According to PBE, the (111) L12 Fe3Pt surface (6.5 Å film) has a net spin moment of 2.25 μB/atom.
According to LDA, the (100) surface of Co2C (Pnnm) (4.3 Å film) has a net spin moment of 0.39 μB/atom.
According to PBEsol, the (100) manganese monophosphide surface (Pnma, orthorhombic) (7.7 Å film) has a net spin moment of 0.85 μB/atom.
According to HSE06@PBE, Rb4MoSe2S2 (Cmm2, orthorhombic) has a net spin moment of 0.22 μB/atom.
At the r2SCAN level, the (010) surface of Mn2Fe2Co (Cm) (4.8 Å film) shows a net spin moment of 2.94 μB/atom.
According to LDA, MnAlO2Cl2 (Pmm2, orthorhombic) has a net spin moment of 0.67 μB/atom.
According to r2SCAN, the (110) surface of Ni (Fm-3m) (18.4 Å film) has a net spin moment of 0.73 μB/atom.
According to PBEsol, ordered FeGe0.5Si0.5 (P21, monoclinic) has a net spin moment of 0.47 μB/atom. Measurements on FeGe0.5Si0.5 (alloy, P213) find a saturation moment per atom of 0.1 μB (polycrystal, spontaneous moment).
At the WC level, a slab cut parallel to the (110) plane of CoFe (about 8 Å thick) shows a net spin moment of 2.25 μB/atom.
At the LDA level, a sheet of Fe2AsI (P4mm) (1 layer) shows a net spin moment of 1.21 μB/atom.
At the r2SCAN level, HfTiVMoO8 (P2, monoclinic) shows a net spin moment of 0.25 μB/atom.
At the PBE level, sidorenkite (Na3MnCPO7) shows a net spin moment of 0.38 μB/atom.